At the ωB97M-V//r²SCAN+rVV10 level, Mo(NtBu)2(NMe2)2 adsorbed on hydroxylated anatase TiO2(001), with 4.7 terminal OH per nm² (0.39 intact molecules per nm²) (remark: not checked against measurements; the real surface's reconstruction is left out) shows an adsorption energy (negative if bound) of -2.24 eV.

According to r²SCAN+rVV10, HfO2:Sc,Ta (6.25 and 6.25 cat%, respectively) in the monoclinic P21/c phase (fully relaxed Hf28Sc2Ta2O64 supercell, one special quasi-random structure) (remark: not checked against measurements) has a Hill bulk modulus of 190 GPa and a Hill shear modulus of 103 GPa.

At the rev-vdW-DF2 level, SiH4* on Si-terminated tetragonal MoSi2(112) precovered with 16.9 Si*/nm² (periodic surface cell of 1.24 square nanometres) (remark: the surface itself rearranges; the layer rearranges into a lower form than its reference; the layer has a lower arrangement that the search missed) shows a net Bader charge on the adsorbate of -0.03 e, a work function change on adsorption of -0.04 eV and a highest harmonic wavenumber of the adsorbate of 2176 cm-1.

At the PBEsol level, Al lattice sites left vacant at random in AlIr (Pm-3m, #221) (c = 11.8/100 per lattice site, or 24% relative to Al sites only) shows a density of states at the Fermi level of 0.50 states/(eV atom).

According to r2SCAN, interfacial Hf in the Cu(111)/N-TiN(111) coincidence interface (N-terminated TiN) (1 solute per 0.66 nm², 4:3 surface unit cell match, twist angle 30°, TiN strain -2.4% and -2.4%) (remark: this method missed its lab check; an idealized interface, with no sites tried inside the TiN; the two sides sheared, so it depends on the coverage) has a Rice-Wang change in the work of separation per solute atom (negative if embrittling) (solute on the Cu fracture surface) of 2.56 eV and a change in the work of separation per area (solute on the Cu fracture surface) of 0.62 J/m².

At the HSE06 (partly with r²SCAN force constants) + T-matrix and Boltzmann transport level, P on As's site in cubic BAs (F-43m) (neutral) (remark: the same calculation in r2SCAN missed its lab check) shows a lattice thermal conductivity at 300 K (1e17 defects/cm³) of 1610 W/(m K), a lattice thermal conductivity at 300 K (1e18 defects/cm³) of 1460 W/(m K), a lattice thermal conductivity at 300 K (1e19 defects/cm³) of 844 W/(m K), a lattice thermal conductivity at 300 K (1e20 defects/cm³) of 277 W/(m K) and a lattice thermal conductivity at 300 K (1e21 defects/cm³) of 102 W/(m K).

According to HSE06 on r²SCAN+rVV10 geometries, polar orthorhombic (Pca21) ZrO2 with Y on 12.5% of the cation sites and Ta on 12.5% of the cation sites (stress-free, one quasi-random Zr24Y4Ta4O64 cell, uniform polarization reversal with the polar and spacer layers swapping roles) (remark: not checked against measurements; may be too low, as this method's own top may lie elsewhere; another path to the same state is lower) has a switching barrier of 21.2 meV per formula unit.

At the r²SCAN+rVV10 level, the reaction [C2H4S]H* + RuO4 → [C2H4S]ORuO2(OH)* at a full inhibitor layer of ethanethiol (bound by EtSH → C2H5S* + ½ H2; 6.1 per nm²) on bare Cu(111) (1.48 nm² cell) (remark: not checked against measurements) shows a transition-state energy (relative to the separated reactants) of 0.02 eV.

At the PBE0-D3(BJ) level, gaseous FeCpI(CO)2 shows a dipole moment of 5.32 D, a HOMO energy of -6.31 eV, a theoretical HOMO-LUMO gap of 4.51 eV, a zero-point energy of 274.1 kJ/mol, a standard entropy at 298 K of 439 J/(mol K) and a harmonic wavenumber of the strongest infrared band of 2122 cm-1.

According to HSE06 + Boltzmann transport with a constant mean free path, lanthanum ditelluride (Pma2, #28) (r2SCAN-optimized geometry with lattice parameters b < a < c) (remark: the same calculation in r2SCAN missed its lab check; without dispersion, so weakly bound layers or chains may lie too far apart; its Fermi surface is small, so slight doping could change this greatly; so anisotropic that a polycrystal's value can lie far from the mean) has an ordinary weak-field Hall coefficient at 295 K (negative if electron-like) (field along a) of -2250 ×10⁻¹⁰ m³/C, an ordinary weak-field Hall coefficient at 295 K (negative if electron-like) (field along b) of -1230 ×10⁻¹⁰ m³/C, an ordinary weak-field Hall coefficient at 295 K (negative if electron-like) (field along c) of 814 ×10⁻¹⁰ m³/C and an ordinary weak-field Hall coefficient at 295 K (negative if electron-like) (averaged over directions) of -891 ×10⁻¹⁰ m³/C.

At the r2SCAN level, an In atom (bonded to 6 O at 2.09 to 2.27 Å) in In-Zn-O in the amorphous phase (In:Zn at. ratio 5:1) (defect-free, melt-quenched sample 2) (remark: such values missed their lab check, which had only other elements; a learned potential made the glass) shows a quadrupole coupling C_Q of ¹¹⁵In of -152 MHz and a field-gradient asymmetry η of 0.65.

According to B2GP-PLYP-D3(BJ)//ωB97X-D3(BJ), the gas-phase DEA reaction GaH3(CO) + e⁻ → GaH2(CO) + H⁻ (remark: not checked against measurements) has a thermochemical threshold energy at 0 K of 2.65 eV.

According to r2SCAN, an In atom (bonded to 6 O; 3.81 Å from the defect) at an O vacancy (charge 0; the missing O was bonded to 1 In and 3 Zn; nearest metals In at 1.3 Å, Zn at 1.7 Å, Zn at 2.4 Å, Zn at 2.6 Å and Zn at 3.5 Å) in amorphous In-Zn oxide (In:Zn = 1:2) (remark: such values missed their lab check, which had only other elements; a learned potential made the glass) has a quadrupole coupling C_Q of ¹¹⁵In of -169 MHz and a field-gradient asymmetry η of 0.59.

At the r²SCAN+rVV10 level, w-Zn0.67Mg0.33O with 8.33% La and 4.17% compensating vacancies on the cation sublattice (fully relaxed Zn26Mg16La4O48 supercell, one special quasi-random structure) shows a mean Born effective charge of Zn (perpendicular to c) of 2.01 e, a mean Born effective charge of Zn (along c) of 2.04 e, a mean Born effective charge of Mg (perpendicular to c) of 1.89 e, a mean Born effective charge of Mg (along c) of 2.03 e, a mean Born effective charge of La (perpendicular to c) of 3.77 e and a mean Born effective charge of La (along c) of 4.13 e.

At the HSE06 level, interstitial H next to interstitial H in monoclinic HfO2 (P21/c) (net spin 0 μB at charge 0 and 1 μB at charge -1) (remark: one charge is never the lowest (negative U); one vibration describes it poorly; from an extrapolated curve; such values missed their lab check) shows a Huang Rhys factor (charge -1, from the geometry of charge 0) of 15.

At the ωB97M-V//ωB97X-D3(BJ) level, the gas-phase dissociation BH(NMe2)⁺ → BH + NMe2⁺ (remark: not checked against measurements; a ground state's spin is unsure; the ion is taken intact, though it has a lower isomer) shows a dissociation energy at 0 K of 7.15 eV.

At the ωB97X-D3(BJ) level, gas-phase abstraction from TiF4 by SiCl3 to form TiF3 and SiCl3F shows a Hirshfeld charge on the Ti in the first product of 0.78 e, a Si-F distance (new bond in the second product) of 1.58 Å, a Si-F Mayer bond order (new bond in the second product) of 1.18 and a Hirshfeld charge on the Si in the second product of 0.42 e.

At the ωB97X-D3(BJ) level, gaseous MnH(CO) (name: carbonylhydridomanganese) shows a zero-point energy of 0.334 eV, a lowest harmonic wavenumber of 216 cm-1 and a highest harmonic wavenumber of 2062 cm-1.

At the CCSD(T)//ωB97X-D3(BJ) level, the gas-phase ligand-exchange reaction AlH(CH3)2 + SiCl4 → AlH(CH3)Cl + SiCl3CH3 (remark: not checked against measurements) shows an activation enthalpy at 298 K (from separated reactants, singlet path) of 83.7 kJ/mol.

At the rev-vdW-DF2//r²SCAN+rVV10 level, the removal of one surface atom as AgCl(g) on Cl-covered Ag(100) at a coverage of 6.0 Cl atoms/nm², starting from the clean surface (in-plane supercell area: 1.33 nm2) (remark: not checked against measurements; an upper bound) shows a removal energy (at the easiest site found, with any ligands taken from the surface) of 3.03 eV.

At the CCSD(T)//ωB97X-D3(BJ) level, the gas-phase oxidative addition of HI to Co(CO)3 to form CoHI(CO)3 (remark: the same calculation in ωB97M-V missed its lab check on activation energies; its basis overbinds saddles with such heavy atoms, so the barrier is probably too low) shows an activation enthalpy at 298 K (from separated reactants, doublet path) of -37.0 kJ/mol.

According to transition-state theory on optB88-vdW//r²SCAN+rVV10 (no better than guessing on published processes), the initial uptake of tetrakis(dimethylamido)molybdenum after the inhibitor aniline (100 Pa; a full layer wherever it stays) on bare W(110) versus amorphous Si3N4 with 4.3 NH2 and 4.3 NH per nm² (precursor at 10 Pa) (remark: r2SCAN+rVV10 missed its lab check on sticking probabilities; first steps on ideal surfaces, not a film's selectivity; one patch of a glass that a learned potential made; the reference surface relaxed to a lower form; the slab has a lower form; this approach missed its lab check on selectivity; uptake on W(110) may be too high) has a log10 of the uptake rate on W(110) over that on Si3N4 (150 °C) of -1.9, a log10 of the uptake rate on W(110) over that on Si3N4 (250 °C) of -2.2 and a log10 of the uptake rate on W(110) over that on Si3N4 (350 °C) of -2.4.

According to rev-vdW-DF2//r²SCAN+rVV10, the etch reaction MnCl2(s) + pyridine(g) → MnCl2(py)(g) (py = pyridine) of bulk crystalline MnCl2 (R-3m) (remark: only r2SCAN+rVV10 has a lab check's verdict) has an overall reaction energy per atom removed of 0.73 eV.

At the ωB97X-D3(BJ) level, the transition state of the gas-phase abstraction Rh(C2H4)2(acac) + H → Rh(CH3C(O)CHC(CH2)O)(C2H4)2 + H2 (doublet path; acac: acetylacetonate) shows a magnitude of the imaginary frequency of 1484 cm-1, a total Hirshfeld charge on the first reactant's atoms of 0.01 e and a net spin population on the first reactant's atoms of 0.55.

According to LDA, perovskite SrTiO3 with 1 Hf for Ti in 4 formula units ((111) film at 0% biaxial strain, space group P1, pseudocubic axes a ≤ b ≤ c) (remark: the same calculation in r2SCAN+rVV10 missed its lab check; for one orientation of the dopants; the cell is polar, so this may be a frozen ferroelectric's response; r2SCAN+rVV10 missed a lab check of how strain shifts anatase's soft mode; omits the quantum motion that keeps real SrTiO3 non-polar) has a soft-mode frequency along a of 74 cm-1, a soft-mode frequency along b of 84 cm-1, a soft-mode frequency along c of 53 cm-1, a soft-mode share of the ionic permittivity along a of 0.74, a soft-mode share of the ionic permittivity along b of 0.60 and a soft-mode share of the ionic permittivity along c of 0.13.

At the r²SCAN-D4//ωB97X-D3(BJ) level, the gas-phase ion-pair formation e⁻ + SeS2 → SeS⁺ + S⁻ + e⁻ (remark: not checked against measurements) shows a thermochemical threshold energy at 0 K of 9.67 eV.

At the r2SCAN level, a vacant O site complexed with a vacant O site (Va_{O}–Va_{O}) in α-alumina (charge -2, atom: O with 3 Al at 1.79 to 1.85 Å, 2.5 Å from the defect) (remark: leaves out electrons in basins with no nucleus) shows a Bader charge of O (ground state) of -1.66 e and a change in the Bader charge of O (from the perfect crystal) of 0.01 e.

At the LAK on r²SCAN geometries level, an O atom (bonded to 2 Ga and 1 Zn; 3.50 Å from the defect) at an O vacancy holding two H (charge +2; as one H on metal and a hydroxyl; the missing O was bonded to 1 In and 3 Zn; nearest metals Zn at 2.0 Å, Zn at 2.0 Å, In at 2.1 Å, Zn at 2.4 Å and Zn at 3.6 Å) in non-crystalline In–Ga–Zn oxide with [In]:[Ga]:[Zn] = 1:1:2 (remark: such values missed their lab check; a learned potential made the glass) shows a quadrupole coupling C_Q of ¹⁷O of -3.64 MHz.

At the transition-state theory on r²SCAN+rVV10 level, the reaction O-H* + HfCp(NMe2)3 → O-Hf(C5H5)(NMe2)2* + HNMe2 (HfCp(NMe2)3 = (cyclopentadienyl)tris(dimethylamido)hafnium) at a full inhibitor layer of pivalic acid (bound by tBuCOOH + OH* → C5H9O2* + H2O; 2.8 per nm²) on amorphous SiO2 with 4.1 OH/nm² (10 Pa gas pressure, 1.45 nm² cell) (remark: not checked against measurements; a spectator ligand has slipped on or left its metal; one patch of a glass that a learned potential made; the slab has a lower form; with estimated vibrations) shows a Arrhenius activation energy of the reaction from the adsorbed state (250 °C) of 1.44 eV, a log10 of the prefactor of the reaction from the adsorbed state in s⁻¹ (250 °C) of 9.1, a log10 of the rate constant of the reaction from the adsorbed state in s⁻¹ (250 °C) of -4.7, a log10 of the reverse rate constant in s⁻¹ (250 °C) of 8.8 and a log10 of the reaction probability per collision (250 °C) of -16.4.

At the r²SCAN+rVV10 level, a freestanding Hf0.5Zr0.5O2 membrane with (001) faces and 12 cation layers, derived from the polar oIII polymorph (Pca2_1) (1 O²⁻ per 53 Å² in excess on the positive surface with an equal deficit on the negative surface, 1×2 cell, Hf and Zr occupying alternate planes, polar along c) (remark: not checked against measurements) shows a spacing between cation layers 1 and 2 (counted from the polarization's positive face) of 2.562 Å, a spacing between cation layers 2 and 3 (counted from the polarization's positive face) of 2.498 Å, a spacing between cation layers 3 and 4 (counted from the polarization's positive face) of 2.503 Å, a spacing between cation layers 4 and 5 (counted from the polarization's positive face) of 2.525 Å, a spacing between cation layers 5 and 6 (counted from the polarization's positive face) of 2.525 Å and a spacing between cation layers 6 and 7 (counted from the polarization's positive face) of 2.527 Å.

According to rev-vdW-DF2, Cl substituting for one Rh atom at a depth of 1.8 Å in Rh(100) (remark: this method missed its lab check on pure metals; metastable, as the impurity lies over 1 eV lower away from the site) has a substitution energy (Cl taken from gaseous HCl minus ½ H2, Rh returned to solid Rh) of 3.55 eV and a segregation energy (from the like site 3.7 Å deep, negative if this site is favored) of 0.18 eV.

At the r2SCAN level, an O vacancy holding one H (charge 0; as H on metal; the missing O was bonded to 3 Ga; nearest metals Ga at 1.8 Å, In at 2.0 Å, Ga at 2.7 Å, Ga at 3.3 Å and Ga at 3.4 Å) in amorphous In-Ga oxide (In:Ga = 1:1) (remark: not checked against measurements; a learned potential made the glass; this form is never the stable one in HSE06) shows a standard deviation of the whole ESR pattern from In, Ga and H hyperfine splittings of 98.9 mT, a standard deviation of the whole ESR pattern from In, Ga and H hyperfine splittings (without the nucleus that adds most) of 60.1 mT and a participation ratio of the spin (as a share of a cell of about 180 atoms) of 0.044.